{"compound": "second intermediate in the aqueous oxidation of the Ge-Si bond of Ge(SiH3)(OH)2-SiH3 (a cluster model of SiGe) by H2O2 with H3O⁺", "system": "3 further explicit waters, etchant at 1 mol/L, its parts already together, multistep oxidation; at this point: with the bond broken and nothing in its place", "method": "B3LYP-D4/C-PCM", "Ge(central)–Si(leaving) bond length [Å]": 4.429}
{"compound": "intermediate IM2 in the attack of HF on Ge(SiH3)(OH)2-SiH3 (a molecular model of SiGe) leading to Ge–Si cleavage in water", "system": "3 further explicit waters, etchant at 1 mol/L, associative path; at this point: with the bond broken and a new group on the center", "method": "B3LYP-D4/C-PCM", "Ge(central)–Si(leaving) bond length [Å]": 4.150, "Ge–F distance to the incoming group [Å]": 1.794, "angle θ between the newly formed bond and the bond to the leaving group (LG) [°]": 115}
{"compound": "the third transition state in the aqueous oxidation of the Ge-Si bond of Ge(SiH3)(OH)2-SiH3 (a cluster model of SiGe) by HO2⁻", "system": "2 further explicit waters, etchant at 1 mol/L, multistep oxidation; at this point: Ge-Si breaks", "method": "B3LYP-D4/C-PCM", "Ge(central)–Si(leaving) bond length [Å]": 2.897, "imaginary frequency magnitude [cm⁻¹]": 41}
{"compound": "first transition state in the aqueous oxidation of the Ge-Si bond of Ge(OH)3-SiH3 (a cluster model of SiGe) by H2O2", "system": "3 further explicit waters, etchant at 1 mol/L, multistep oxidation; at this point: Si-O forms and 2 H transfers", "method": "B3LYP-D4/C-PCM", "Ge(central)–Si(leaving) bond length [Å]": 2.418, "imaginary frequency magnitude [cm⁻¹]": 309}
{"compound": "the intermediate in the aqueous cleavage of the Ge-Si bond of Ge(OH)2F-SiH3 (a cluster model of SiGe) by HF", "system": "3 further explicit waters, etchant at 1 mol/L, associative path; at this point: adduct", "method": "B3LYP-D4/C-PCM", "Ge(central)–Si(leaving) bond length [Å]": 2.389}
{"compound": "Ge-Si scission intermediate (SiGe model cluster: GeH2(OH)-SiH3, etching species: HF2⁻, solvent: water)", "system": "3 further explicit waters, etchant at 1 mol/L, direct path with no adduct; at this point: with the bond broken and a new group on the center", "method": "B3LYP-D4/C-PCM", "Ge(central)–Si(leaving) bond length [Å]": 4.330, "Ge–F distance to the incoming group [Å]": 1.809, "angle θ between the newly formed bond and the bond to the leaving group (LG) [°]": 73}
{"compound": "third transition state in the aqueous cleavage of the Ge-Si bond of GeF3-SiH3 (a cluster model of SiGe) by F⁻", "system": "3 further explicit waters, etchant at 1 mol/L, associative path; at this point: Ge-Si breaks and 2 H transfers", "method": "B3LYP-D4/C-PCM", "Ge(central)–Si(leaving) bond length [Å]": 3.268, "imaginary frequency magnitude [cm⁻¹]": 843}
{"compound": "second intermediate in the aqueous oxidation of the Ge-Si bond of Ge(OSiH3)2(SiH3)-SiH3 (a cluster model of SiGe under its native oxide) by peracetic acid", "system": "3 further explicit waters, etchant at 1 mol/L, multistep oxidation; at this point: with the bond whole", "method": "B3LYP-D4/C-PCM", "Ge(central)–Si(leaving) bond length [Å]": 2.457}
{"compound": "second transition state in the aqueous oxidation of the Ge-Si bond of Ge(OH)2F-SiH3 (a cluster model of SiGe) by HO2⁻", "system": "3 further explicit waters, etchant at 1 mol/L, multistep oxidation; at this point: Si-O forms and Ge-O breaks", "method": "B3LYP-D4/C-PCM", "Ge(central)–Si(leaving) bond length [Å]": 2.381, "imaginary frequency magnitude [cm⁻¹]": 84}
{"compound": "first transition state in the aqueous oxidation of the Ge-Si bond of GeH2(SiH3)-SiH3 (a cluster model of SiGe) by H2O2 with F⁻", "system": "3 further explicit waters, etchant at 1 mol/L, its parts already together, multistep oxidation; at this point: Si-F forms", "method": "B3LYP-D4/C-PCM", "Ge(central)–Si(leaving) bond length [Å]": 2.454, "imaginary frequency magnitude [cm⁻¹]": 121}
{"compound": "the third intermediate in the aqueous cleavage of the Ge-Si bond of GeHF2-SiH3 (a cluster model of SiGe) by F⁻", "system": "3 further explicit waters, etchant at 1 mol/L, associative path; at this point: with the bond broken and a new group on the center", "method": "B3LYP-D4/C-PCM", "Ge(central)–Si(leaving) bond length [Å]": 4.402, "Ge–O distance to the incoming group [Å]": 2.019, "angle θ between the newly formed bond and the bond to the leaving group (LG) [°]": 45}
{"compound": "the second transition state in the aqueous cleavage of the Ge-Si bond of GeH(GeH3)(SiH3)-SiH3 (a cluster model of SiGe) by OH⁻", "system": "3 further explicit waters, etchant at 1 mol/L, direct path with no adduct; at this point: H transfer", "method": "B3LYP-D4/C-PCM", "Ge(central)–Si(leaving) bond length [Å]": 4.113, "imaginary frequency magnitude [cm⁻¹]": 1230}
{"compound": "second transition state in the aqueous oxidation of the Ge-Si bond of GeH2(OH)-SiH3 (a cluster model of SiGe) by H2O2", "system": "3 further explicit waters, etchant at 1 mol/L, multistep oxidation; at this point: Ge-O forms, Ge-Si breaks, O-O breaks and 2 H transfers", "method": "B3LYP-D4/C-PCM", "Ge(central)–Si(leaving) bond length [Å]": 2.754, "imaginary frequency magnitude [cm⁻¹]": 320, "forming Ge–O bond distance [Å]": 2.649, "entering group–reaction centre–leaving group angle [°]": 37}
{"compound": "the transition state in the aqueous cleavage of the Ge-Si bond of GeH(GeH3)(SiH3)-SiH3 (a cluster model of SiGe) by HF", "system": "3 further explicit waters, etchant at 1 mol/L, direct path with no adduct; at this point: Ge-F forms, Ge-Si breaks and 3 H transfers", "method": "B3LYP-D4/C-PCM", "Ge(central)–Si(leaving) bond length [Å]": 3.411, "imaginary frequency magnitude [cm⁻¹]": 727, "forming Ge–F bond distance [Å]": 1.861, "entering group–reaction centre–leaving group angle [°]": 177}
{"compound": "fourth transition state in the aqueous cleavage of the Ge-Si bond of GeH2(OH)-SiH3 (a cluster model of SiGe) by F⁻", "system": "3 further explicit waters, etchant at 1 mol/L, associative path; at this point: H transfer", "method": "B3LYP-D4/C-PCM", "Ge(central)–Si(leaving) bond length [Å]": 4.361, "imaginary frequency magnitude [cm⁻¹]": 1050}
{"compound": "second transition state in the aqueous oxidation of the Ge-Si bond of GeH(GeH3)(SiH3)-SiH3 (a cluster model of SiGe) by H2O2", "system": "3 further explicit waters, etchant at 1 mol/L, multistep oxidation; at this point: Ge-O forms and O-O breaks", "method": "B3LYP-D4/C-PCM", "Ge(central)–Si(leaving) bond length [Å]": 5.031, "imaginary frequency magnitude [cm⁻¹]": 407, "forming Ge–O bond distance [Å]": 2.797, "entering group–reaction centre–leaving group angle [°]": 20}
{"compound": "third transition state in the aqueous oxidation of the Ge-Si bond of Ge(OSiH3)(SiH3)2-SiH3 (a cluster model of SiGe under its native oxide) by H2O2", "system": "3 further explicit waters, etchant at 1 mol/L, multistep oxidation; at this point: Ge-O forms, O-O breaks and 2 H transfers", "method": "B3LYP-D4/C-PCM", "Ge(central)–Si(leaving) bond length [Å]": 3.082, "imaginary frequency magnitude [cm⁻¹]": 45, "forming Ge–O bond distance [Å]": 2.920, "entering group–reaction centre–leaving group angle [°]": 33}
{"compound": "intermediate in the aqueous oxidation of the Ge-Si bond of GeH2(SiH3)-SiH3 (a cluster model of SiGe) by HO2⁻", "system": "6 further explicit waters, etchant at 1 mol/L, multistep oxidation; at this point: with the bond whole", "method": "B3LYP-D4/C-PCM", "Ge(central)–Si(leaving) bond length [Å]": 2.559}
{"compound": "intermediate in the aqueous oxidation of the Ge-Si bond of Ge(SiH3)F2-SiH3 (a cluster model of SiGe) by H2O2", "system": "3 further explicit waters, etchant at 1 mol/L, multistep oxidation; at this point: with the bond broken and nothing in its place", "method": "B3LYP-D4/C-PCM", "Ge(central)–Si(leaving) bond length [Å]": 4.227}
{"compound": "first transition state in the aqueous oxidation of the Ge-Si bond of GeHF2-SiH3 (a cluster model of SiGe) by H2O2", "system": "3 further explicit waters, etchant at 1 mol/L, multistep oxidation; at this point: Si-O forms and H transfer", "method": "B3LYP-D4/C-PCM", "Ge(central)–Si(leaving) bond length [Å]": 2.583, "imaginary frequency magnitude [cm⁻¹]": 502}
{"compound": "second transition state in the aqueous cleavage of the Ge-Si bond of GeH2(SiH3)-SiH3 (a cluster model of SiGe) by HO2⁻ (keeping its O-O bond)", "system": "3 further explicit waters, etchant at 1 mol/L, direct path with no adduct; at this point: H transfer", "method": "B3LYP-D4/C-PCM", "Ge(central)–Si(leaving) bond length [Å]": 4.616, "imaginary frequency magnitude [cm⁻¹]": 969}
{"compound": "aqueous GeH2-Si on an edge of a ten-atom cage cut from silicon and capped with H, as on a (100) face, with Si elsewhere", "system": "before any attack on the bond shown by the dash", "method": "B3LYP-D4/C-PCM", "Ge(central)–Si(leaving) bond length [Å]": 2.396}
{"compound": "the second transition state in the aqueous cleavage of the Ge-Si bond of GeH(OH)2-SiH3 (a cluster model of SiGe) by F⁻", "system": "3 further explicit waters, etchant at 1 mol/L, associative path; at this point: Ge-Si breaks", "method": "B3LYP-D4/C-PCM", "Ge(central)–Si(leaving) bond length [Å]": 3.362, "imaginary frequency magnitude [cm⁻¹]": 55}
{"compound": "first transition state in the aqueous oxidation of the Ge-Si bond of Ge(GeH3)(SiH3)(OH)-SiH3 (a cluster model of SiGe) by H2O2", "system": "3 further explicit waters, etchant at 1 mol/L, multistep oxidation; at this point: Si-O forms and 2 H transfers", "method": "B3LYP-D4/C-PCM", "Ge(central)–Si(leaving) bond length [Å]": 2.409, "imaginary frequency magnitude [cm⁻¹]": 668}